Simulation summary

We ran PBE on monoclinic AgAl3 [C2/m] (initially C2/m) and found that its density of states within about 0.2 eV of the Fermi energy is 0.368 states/eV per atom and its E − E(P-1) is 0.01 meV per atom.
We ran GLLB-SC on Sc3GaO6 [R3] and found that its calculated E_gap is 7.54 eV.
We ran MACE-MPA-0 (machine-learned potential) on monoclinic Sn2GeSiO8 [Pm] ((001) in-plane biaxial strain of +1.5%) and found that its strain-induced change in total energy is 4.489 meV per atom and its mean in-plane normal stress in the tension-positive convention is 4.457 GPa.
We ran optB86b-vdW on cubic Nb2CN [Fd-3m] (remark: doubtful: it includes the strain energy of another functional's geometry) and found that its energy difference ΔE with respect to the R-3m ordered configuration is 5.415 meV per atom.
We ran r2SCAN on tetragonal LuPb2AsO6 [P4/mmm] and found that its density is 9.344 g/cc, its ⟨dNN⟩ is 2.117 Å, its unit-cell parameter a is 4.158 Å, its lattice constant c is 7.814 Å and its average distance from the As site to its 2 nearest neighbors is 1.708 Å.
We ran PBE on tetragonal Mn6AlGaC2 [P4/mmm] (at the lattice parameters of Mn6InGaC2) and found that its ⟨dNN⟩ is 2.091 Å and its average distance from the Al site to its 12 nearest neighbors is 2.713 Å.
When rhombohedral BaSrTi2O6 (BST 50/50) [R3m] ((0001) in-plane biaxial strain of -1.6%) is calculated with optB88-vdW (remark: doubtful), the reciprocal of the direction-averaged inverse hole effective mass is 1.223 m_e.
In experiments on BiAsO4 (phase not stated), the formation enthalpy is -795.21 kJ/mol (298.15 K). When scheelite-type bismuth(III) arsenate is calculated with PBE, the formation enthalpy is -1.13 eV atom⁻¹.
When tetragonal ordered Hf0.5Zr0.5N [P4/mmm] (at a pressure of 9 GPa) is calculated with RPBE, the density of states within about 0.2 eV of the Fermi energy is 0.314 states/eV per atom and the average Fermi velocity is 9.931 10⁵ m/s.
When orthorhombic TiCoPtAl [Pmmm] is calculated with PBE, the density of states within about 0.2 eV of the Fermi energy is 0.739 states/eV per atom, the average Fermi velocity is 3.091 10⁵ m/s, the spin polarization around the Fermi energy is 27.32 % and the maximum site-projected spin moment is 0.928 μB.
We ran PBEsol on layered perovskite dirubidium manganese tetrafluoride and found that its atomic volume is 17.4 Å^3/atom.
We ran MACE-MPA-0 (machine-learned potential) on monoclinic IrPt2NiSi4 [Pm] and found that its isotropic shear modulus μ (Hill approximation) is 78.70 GPa and its Hill-averaged Young's modulus is 206.5 GPa.
When SnSe [P63/mmc] is calculated with r2SCAN (remark: doubtful), the density of states within about 0.2 eV of the Fermi energy is 0.147 states/eV per atom.
When tetragonal Zr2HfO6 [I4/mmm] (at a pressure of 4.5 GPa) is calculated with HSE06@PBE, the calculated lowest direct bandgap is 5.596 eV.
We ran HSE06+D4 on a nanosheet of BiInS3 (at the lattice parameters of BiInSe3) (remark: doubtful) and found that its ionisation energy is 6.83 eV.
We ran GW (G0W0@PBE) on trigonal Lu2O2Se (lutetium oxyselenide) [P-3m1] (remark: doubtful) and found that its calculated lowest direct bandgap is 3.398 eV.